Simulation summary

| crystal | symmetry | theory | computed E_g,dir − E_g (G0W0, no excitonic effects) [eV] |
|---|---|---|---|
| monoclinic Na2SnO3 | C2/c, monoclinic | G0W0@r2SCAN | 0.07 |
| rhombohedral Cs3SbS3 | R3m, rhombohedral | G0W0@r2SCAN | 0.07 |
| tetragonal SrZrO3 | - | G0W0@r2SCAN | 0.08 |
| CsRbS | F-43m | G0W0@r2SCAN | 0.48 |
| cubic BaZrO3 | Pm-3m | G0W0@r2SCAN | 0.31 |
| BeSO4 | P-43n | G0W0@r2SCAN | 0.00 |
| NaBaTeF | P4/nmm | G0W0@r2SCAN | 0.00 |
| triclinic LiHSO4 | P1, triclinic | G0W0@r2SCAN | 0.15 |
| trigonal Na2BaSe2 | P-3m1, trigonal | G0W0@r2SCAN | 0.00 |
| RbClO4 | Pnma | G0W0@r2SCAN | 0.01 |
| orthorhombic perovskite SrSnO3 | Pnma, orthorhombic | G0W0@r2SCAN | 0.06 |
| Cs2AgInCl6 double perovskite | Fm-3m, cubic | G0W0@r2SCAN | 0.00 |
| rhombohedral Na2TaNbO6 | R3, rhombohedral | G0W0@r2SCAN | 0.00 |
| orthorhombic SrB3PO8 | P212121, orthorhombic | G0W0@r2SCAN | 0.00 |
| tetragonal LiZn2AlS4 | I-4, tetragonal | G0W0@r2SCAN | 0.00 |
| orthorhombic RbGeH3 | Pnma, orthorhombic | G0W0@r2SCAN | 0.00 |
| monoclinic LiAl(SO4)2 | C2/m, monoclinic | G0W0@r2SCAN | 0.25 |
| monoclinic CaP2N4 | P21, monoclinic | G0W0@r2SCAN | 0.08 |
| orthorhombic KSnCl3 | Pnma, orthorhombic | G0W0@r2SCAN | 0.18 |
| rhombohedral LiPF6 | R-3, rhombohedral | G0W0@r2SCAN | 0.00 |
| monoclinic RbPH2 | P21/m, monoclinic | G0W0@r2SCAN | 0.00 |
| rutile SnO2 | - | G0W0@r2SCAN | 0.00 |
| hexagonal KLiBeF4 | P63, hexagonal | G0W0@r2SCAN | 0.08 |
| Ba2MgB6O12 | R-3m | G0W0@r2SCAN | 0.26 |